Compound, Space group, Theory, Bulk modulus K [GPa]
YSc4InN6, Pmmm, PBEsol, 197
Ba2Ag6SnPb, Amm2, PBEsol, 54